| Formula | Space group | System | Method | Remark | Result |
|---|---|---|---|---|---|
| an extra Ag atom in organosilicate glass (SiCOH) with two methyl groups to three Si | - | charge 0, mean over cells' lowest sites | HSE06 on r2SCAN geometries | not checked against measurements; the glass is a bond-switching model | solution energy with a gas-phase Ag atom as reference 0.09 eV |
| Ni2Al3 | P-3m1 | Co on Ni's site, rich limits set by the pure elements or spontaneous vacancies, ignoring other compounds | optB86b-vdW on r2SCAN geometries | not checked against measurements | heat of solution of bulk cobalt at the Ni-rich limit 0.33 eV; heat of solution of bulk cobalt at the Al-rich limit -1.22 eV |
| an extra Ag atom in silicon-rich hydrogenated amorphous silicon nitride (SiN:H) with 13% H | - | charge +1, Fermi level at mid-gap, mean over cells' lowest sites | PBEsol on r2SCAN geometries | not checked against measurements; the glass is a bond-switching model | solution energy relative to bulk Ag 1.82 eV; solution energy with a gas-phase Ag atom as reference -1.27 eV |
| RhSi | Pnma | Cu on Si's site, rich limits set by the pure elements or spontaneous vacancies, ignoring other compounds | PBEsol on r2SCAN geometries | not checked against measurements | heat of solution of bulk copper at the Rh-rich limit 0.79 eV; heat of solution of bulk copper at the Si-rich limit 2.56 eV |
| OsAl | Pm$\bar{3}$m | He$_\text{i}$ defect, He dissolved from He gas into its most stable position, adjacent to 2 Os and 4 Al | PBEsol on rescaled r2SCAN geometries | not checked against measurements | E$_{sol}$ (no ZPE) 4.85 eV; energy of solution corrected for zero-point vibrations using r2SCAN frequencies 4.95 eV |
| TiSi$_2$ (titanium disilicide) | Fddd | Cr$_\text{Ti}$ defect, element-rich limits at μ$_i$ = μ$_i$(pure element) or where a vacancy formation energy reaches zero, other compounds neglected | optB86b-vdW on r2SCAN geometries | not checked against measurements | heat of solution of bulk chromium at the Ti-rich limit 1.00 eV; heat of solution of bulk chromium at the Si-rich limit -0.66 eV |
| Ti$_2$CN | I4$_1$/amd | La$_\text{Ti}$ defect, atomically ordered alloy | PBEsol on r2SCAN geometries | not checked against measurements | heat of solution of lanthanum (references: bulk La and bulk Ti) 6.25 eV |
| WC (tungsten carbide) | P$\bar{6}$m2 | F$_\text{i}$ defect, ground-state configuration, F adjacent to 3 W and 6 C, F$_2$ gas as the F reservoir | RPBE on rescaled r2SCAN geometries | not checked against measurements | E$_{sol}$ (no ZPE) 3.05 eV; energy of solution corrected for zero-point vibrations using r2SCAN frequencies 3.14 eV |
| Ni$_2$Si (dinickel silicide) | Pnma | Sc$_\text{Si}$ defect | r2SCAN | not checked against measurements | heat of solution of scandium (references: bulk Sc and bulk Si) 0.65 eV |
| RuSi | Pm-3m | Os on Si's site, rich limits set by the pure elements or spontaneous vacancies, ignoring other compounds | PBEsol on r2SCAN geometries | not checked against measurements; may not be converged with the cell's size | heat of solution of bulk osmium at the Ru-rich limit 3.34 eV; heat of solution of bulk osmium at the Si-rich limit 4.26 eV |
| NbC | Fm-3m | Pd on Nb's site, rich limits set by the pure elements or spontaneous vacancies, ignoring other compounds | r2SCAN | not checked against measurements | heat of solution of bulk palladium at the Nb-rich limit 3.30 eV; heat of solution of bulk palladium at the C-rich limit 3.24 eV |
| IrO$_2$ (iridium dioxide) | P4$_2$/mnm | S bound to the O vacancy, S with 3 Ir and 1 O neighbors, including O vacancy formation, chemical potentials from gaseous S$_2$ for S and the pure element for O | RPBE on rescaled r2SCAN geometries | not checked against measurements | E$_{sol}$ (no ZPE) 1.64 eV; energy of solution corrected for zero-point vibrations using r2SCAN frequencies 1.71 eV |
| CoSi (cobalt monosilicide) | P2$_1$3 | Cl bound to the Co vacancy, Cl with 5 Si and 2 Co neighbors, including Co vacancy formation, chemical potentials from gaseous Cl$_2$ for Cl and the pure element for Co | PBEsol on rescaled r2SCAN geometries | not checked against measurements | E$_{sol}$ (no ZPE) 6.08 eV; energy of solution corrected for zero-point vibrations using r2SCAN frequencies 6.11 eV |
| Ru$_2$Al$_3$ | I4/mmm | Ge$_\text{Ru}$ defect | r2SCAN | not checked against measurements | heat of solution of germanium (references: bulk Ge and bulk Ru) 2.49 eV |
| W$_2$C (tungsten semicarbide) | P$\bar{3}$1m | Y$_\text{W}$ defect, element-rich limits at μ$_i$ = μ$_i$(pure element) or where a vacancy formation energy reaches zero, other compounds neglected | PBEsol on r2SCAN geometries | not checked against measurements | heat of solution of bulk yttrium at the W-rich limit 0.22 eV; heat of solution of bulk yttrium at the C-rich limit 0.11 eV |
| NbSi2 | P6222 | Cr on Nb's site, rich limits set by the pure elements or spontaneous vacancies, ignoring other compounds | r2SCAN | not checked against measurements | heat of solution of bulk chromium at the Nb-rich limit 1.58 eV; heat of solution of bulk chromium at the Si-rich limit -0.02 eV |
| vitreous ZrSiO$_4$ | - | one Kr atom, at the minimum-energy site of one simulation cell, centre 1.82 Å from the closest atom of the guest-free glass, closest contact Kr···O = 2.80 Å | PBE0-D3(BJ) on r2SCAN+rVV10 geometries | not checked against measurements; a learned potential made the glass; bonds of the glass change | ΔE$_{sol}$ (free gas → dissolved state, negative if exothermic) 0.53 eV |
| HfB$_2$ (hafnium diboride) | P6/mmm | N bound to the Hf vacancy, N adjacent to 2 B, relative to the defect-free crystal and gas-phase N$_2$, pure Hf as reservoir for the removed Hf | RPBE on rescaled r2SCAN geometries | not checked against measurements | E$_{sol}$ (no ZPE) 7.26 eV; energy of solution corrected for zero-point vibrations using r2SCAN frequencies 7.28 eV |
| Ta$_4$N$_5$ | I4/m | Ni$_\text{N}$ defect, most favorable crystallographically distinct site, rich conditions limited only by the pure elements or spontaneous vacancies, no other intermetallics or compounds included | RPBE on r2SCAN geometries | not checked against measurements | heat of solution of bulk nickel at the Ta-rich limit 0.99 eV; heat of solution of bulk nickel at the N-rich limit 2.40 eV |
| TiB$_2$ (titanium diboride) | P6/mmm | Y$_\text{Ti}$ defect, element-rich limits at μ$_i$ = μ$_i$(pure element) or where a vacancy formation energy reaches zero, other compounds neglected | RPBE on r2SCAN geometries | not checked against measurements; may not be converged with the cell's size | heat of solution of bulk yttrium at the Ti-rich limit 2.70 eV; heat of solution of bulk yttrium at the B-rich limit -0.40 eV |
| amorphous Y2O3 | - | one Ar atom, at one cell's lowest site, centred 1.04 Å from the nearest atom of the undisturbed glass, closest contact Ar to O 2.84 Å | r2SCAN on r2SCAN+rVV10 geometries | not checked against measurements; a learned potential made the glass; bonds of the glass change | ΔE$_{sol}$ (free gas → dissolved state, negative if exothermic) 0.86 eV |
| Ta$_2$C (tantalum hemicarbide) | P$\bar{3}$m1 | Ge$_\text{C}$ defect, element-rich limits at μ$_i$ = μ$_i$(pure element) or where a vacancy formation energy reaches zero, other compounds neglected | r2SCAN | not checked against measurements | heat of solution of bulk germanium at the Ta-rich limit 2.94 eV; heat of solution of bulk germanium at the C-rich limit 5.13 eV |
| Al (aluminum) | Fm$\bar{3}$m | vacancy-trapped phosphorus, phosphorus uptake from gaseous P2 at a site bordered by 12 Al, counting the cost of creating the vacancy | RPBE on rescaled r2SCAN geometries | not checked against measurements | E$_{sol}$ (no ZPE) -0.05 eV; energy of solution corrected for zero-point vibrations using r2SCAN frequencies -0.06 eV |
| an extra Co atom in amorphous SiOₓ with x = 1.75 | - | charge +1, Fermi level at mid-gap, mean over cells' lowest sites | HSE06 on r2SCAN geometries | not checked against measurements; the glass is a bond-switching model | solution energy with a gas-phase Co atom as reference -0.95 eV |
| TaN (tantalum mononitride) | P$\bar{6}$m2 | Re$_\text{i}$ defect | PBEsol on r2SCAN geometries | not checked against measurements | solution energy of Re relative to bulk Re 13.77 eV |
| HfC | Fm-3m | Fe on Hf's site, rich limits set by the pure elements or spontaneous vacancies, ignoring other compounds | RPBE on r2SCAN geometries | not checked against measurements | heat of solution of bulk iron at the Hf-rich limit 3.91 eV; heat of solution of bulk iron at the C-rich limit 2.79 eV |
| ScAl | Pm$\bar{3}$m | Pt$_\text{Sc}$ defect | optB86b-vdW on r2SCAN geometries | not checked against measurements; may not be converged with the cell's size | heat of solution of platinum (references: bulk Pt and bulk Sc) -0.65 eV |
| RuO$_2$ (ruthenium(IV) oxide) | P4$_2$/mnm | F$_\text{i}$ defect, lowest-energy site, F referenced to HF with H$_2$ as by-product | PBEsol on rescaled r2SCAN geometries | not checked against measurements; run without spin, though r2SCAN would give the crystal moments | E$_{sol}$ (no ZPE) 4.53 eV; energy of solution corrected for zero-point vibrations using r2SCAN frequencies 4.49 eV |
| NbB$_2$ (niobium diboride) | P6/mmm | Li$_\text{i}$ defect | optB86b-vdW on r2SCAN geometries | not checked against measurements; it pushes an atom of B off its site | solution energy of Li relative to bulk Li 6.15 eV |
| MoN (molybdenum mononitride) | Pnma | F bound to the N vacancy, F with 6 Mo and 2 N neighbors, including N vacancy formation, chemical potentials from gaseous F$_2$ for F and the pure element for N | r2SCAN | not checked against measurements; the defect's cell may have distorted, which slightly raises its energy | E$_{sol}$ (no ZPE) -0.10 eV; solution energy E$_{sol}$ including zero-point energy -0.07 eV |
| interstitial Mo in amorphous SrTiO$_3$ | - | charge +1, Fermi level at the gap centre, ⟨lowest-energy site⟩ averaged over the simulation cells | HSE06 on r2SCAN geometries | not checked against measurements; a learned potential made the glass | solution energy with a gas-phase Mo atom as reference -3.65 eV |
| Ni_i in a-Si:H ([H] = 10 at.%) | - | q = 0, average of the lowest-energy sites of the cells | r2SCAN+rVV10 on r2SCAN geometries | not checked against measurements; a learned potential made the glass; the glass settled further in some cells | solution energy relative to bulk Ni -0.59 eV; solution energy with a gas-phase Ni atom as reference -5.44 eV |